{"formula": "B4 zinc oxide", "case": "+2.25% uniaxial strain along [0001]", "xc": "PBE", "calculated bandgap energy [eV]": 0.77, "measured": "unstrained ZnO (wurtzite, P63mc): band gap 3.4 eV (300 K)"}
{"formula": "W3Nb2", "sg": "I4/mmm", "xc": "r²SCAN", "bulk elastic modulus [GPa]": 255}